Task: estimate the WC result for MgYNiCu intermetallic [F-43m].
Answer: density of states within about 0.2 eV of the Fermi level 0.680 states/eV per atom and mean Fermi velocity 5.317 10⁵ m/s

Q: What does DFT-HSE06 give for a neutral nitrogen vacancy defect (Vac<sub>N</sub>) (next to 3 Al and 1 Nb) in Nb<sub>3</sub>AlC<sub>2</sub>N<sub>2</sub> [P3m1] (32-atom supercell)?
A: The density of states within about 0.4 eV of the Fermi level is 0.345 states/eV per atom.